First-principles data

| crystal | space group | functional | remark | result |
|---|---|---|---|---|
| Y3BC3 | P4/mmm | r²SCAN | - | formation energy -0.57 eV per atom |
| (H3O)ClO4 | P21/c | r2SCAN+rVV10 | - | nearest neighbours (H–O) 1.00 Å; nearest neighbours (Cl–O) 1.43 Å |
| Ba2Ir2Ga5 | P4/mmm | r²SCAN | metallic, and in good metals electrons carry most of the heat | bulk over shear modulus 2.13; longitudinal sound speed 3.64 km/s; transverse sound speed 1.96 km/s; mean sound speed 2.18 km/s; Debye temperature 219 K; minimum lattice thermal conductivity 0.48 W/(m K) |
| CeAmCl6 | P-6 | HSE06 | - | computed least direct gap 2.33 eV |
| trichlorobiphenyl (C12H7Cl3) | P-1 | r2SCAN+rVV10 | - | electron mass (at 16° from c) 1.5 m_e; electron mass (at 19° from the normal to the bc plane) 2.2 m_e |
| MnInCrS4 | Imma | r2SCAN shifted to the HSE06 gap | - | refractive index at 589 nm (along a) 2.93; refractive index at 589 nm (along b) 2.94; refractive index at 589 nm (along c) 2.85 |
| RbIn(SeO3)2 | Pnma | r²SCAN | - | mean Bader basin volume (Rb) 27.2 Å³; mean Bader basin volume (In) 11.6 Å³; mean Bader basin volume (Se) 15.5 Å³; mean Bader basin volume (O) 16.7 Å³ |
| Ni3AuC | Pm-3m | r²SCAN | - | absorption of a small sphere in water (400 to 700 nm) 21 μm²/μm³; absorption of a small sphere in water (700 to 1350 nm) 5.7 μm²/μm³ |